Calculated properties

We ran DFT (r2SCAN) on wurtzite BeO (stress-free, uniform polarization reversal through the layered hexagonal structure) and found that its spontaneous polarisation along c, taken as half the switched charge is 124.0 μC cm⁻².
We ran optB86b-vdW on r2SCAN geometries on Sn diffusion by exchange with a vacancy in TiSi in #62 (on the Si site, paired with a V_Si, axes b < c < a, rich limits from the pure elements or spontaneous vacancy formation, competing phases ignored) (remark: the same calculation in r2SCAN missed its lab check; diffusion in real samples may be far faster) and found that its diffusion activation energy at the equilibrium vacancy concentration under Ti-rich conditions is 4.08 eV and its diffusion activation energy at the equilibrium vacancy concentration under Si-rich conditions is 5.62 eV.
When gaseous MgCp(vinyl) (name: (cyclopentadienyl)(vinyl)magnesium) is calculated with binary-encounter-Bethe (BEB) theory on G0W0 levels//ωB97X-D3(BJ) (remark: not checked against measurements), the electron energy E_max at peak ionization cross section is 68 eV.
When a C atom (in C13H17HfO4; bonded to H, 2 C and Hf; C-C 1.48 to 1.54 Å, C-Hf 2.29 Å) of the adsorbed product of the step O-Hf(MeCp)2(OMe)* + O3 → O-Hf(MeCp)(OMe)(MeCpO3)* (earlier: Hf(MeCp)2Me(OMe) binds at O-H and loses Me as CH4) on (101)-oriented α-cristobalite SiO2 with a single-silanol surface concentration of 4.9 × 10¹⁴ cm⁻² (surface concentration Γ = 0.61 nm⁻²) is calculated with PBEsol ΔSCF on r2SCAN+rVV10 geometries (remark: not checked against measurements; the product may have lower forms), the core-level C 1s binding-energy shift (relative to C bonded to H, 2 C and Hf in gaseous Hf(MeCp)2Me(OMe), a mean over 4 such atoms) is -0.53 eV.
We ran r2SCAN+rVV10 on Li/P co-doped rocksalt GaN with 8.33% Li and 8.33% P on the cation sites (stress-free, Ga40Li4P4N48 SQS supercell, one configuration) (remark: not checked against measurements) and found that its lattice constant a is 4.230 Å.
When a Zn atom (bonded to 4 O; 2.52 Å from the defect) at interstitial H (charge +1; as a hydroxyl; nearest metals Ga at 2.4 Å, Zn at 2.5 Å, Ga at 3.0 Å, Ga at 3.1 Å and Ga at 3.2 Å) in a-GaZnO (Ga:Zn = 5:1) is calculated with HSE06 on r2SCAN geometries (remark: such values missed their lab check; a learned potential made the glass), the QCC C_Q for Zn-67 is 22.6 MHz.
When wurtzite AlN co-doped with Ca (16.7% of cation sites) and Ti (16.7% of cation sites) (0% biaxially strained (0001) film, disorder represented by a single Al32Ca8Ti8N48 SQS, concerted polarization flip through the flat-layered hexagonal structure) is calculated with r2SCAN+rVV10 (remark: this method missed its lab check; real films switch at far lower fields), the forward intrinsic coercive field (maximum-slope estimate from the switching path) is 31.2 MV/cm and the intrinsic coercive field from max. dE/dP along the path, backward switching is 29.6 MV/cm.
When a Cl atom (bonded to Si; one of 4 alike) of intact adsorbed Si2Cl6 on bare Al(111) (coverage 0.91 per nm²) is calculated with r2SCAN ΔSCF on r2SCAN+rVV10 geometries (remark: its lab check passed, but had no case like this; partly dissociated, with a bond stretched by over 18%; at best metastable, as a reacted form is lower; a charge-transfer final state, so the main line may lie higher), the Cl 2p3/2 binding energy (referenced to the Fermi level, calibrated to one measured line) is 199.97 eV.
When an O atom (neighbours Ga at 1.81 Å (which has 4 O), Zn at 2.00 Å (4 O), In at 2.08 Å (5 O); 2.46 Å from the defect) at an O vacancy (charge +2; the missing O was bonded to 1 In, 1 Ga and 1 Zn; nearest metals In at 2.2 Å, Ga at 2.5 Å, Zn at 2.7 Å, Zn at 2.7 Å and In at 3.5 Å) in amorphous In-Ga-Zn oxide (In:Ga:Zn = 3:2:1) is calculated with HSE06 ΔSCF on r2SCAN geometries (remark: not checked against measurements; a learned potential made the glass; without the cell's charged background, about 0.2 eV higher per unit of positive charge), the O 1s XPS binding energy shift vs. the mean over O atoms in the defect-free film is 0.43 eV.
When the gas-phase dissociative ionization e⁻ + SbMe2(NHtBu) → SbMe(NHtBu) + CH3⁺ + 2 e⁻ is calculated with PBE0-D3(BJ)//ωB97X-D3(BJ) (remark: not checked against measurements), the 0 K thermochemical limit for the reaction is 12.37 eV.
We ran hybrid DFT (HSE06) on Al on Hf's site next to Nb on Hf's site in monoclinic HfO2 in P21/c (charge +1, spin 1/2, about C1 symmetry, nucleus: Al with 6 O at 1.84 to 2.09 Å, part of the defect, 2.07 Å from the atom with the most spin) (remark: a lower, rearranged state exists) and found that its N↑ − N↓ in the atom's Voronoi cell is -0.008 electrons, its site-projected net spin of s character (PAW sphere) is -0.002 electrons, its integrated p spin density inside the atomic PAW sphere is -0.003 electrons and its d-projected spin magnetization within the atom's PAW sphere is -0.002 electrons.
When the gas-phase reaction of Pt(CH3)2(CO)2 with H2O giving the oxidative-addition product PtH(CH3)2(OH)(CO)2 is calculated with PW6B95-D3(BJ)//ωB97X-D3(BJ) (remark: the same calculation in ωB97M-V missed its lab check on transition metals' reaction enthalpies; the path may end in a higher isomer of the product), the heat of reaction ΔH at 298 K is 145.5 kJ mol⁻¹.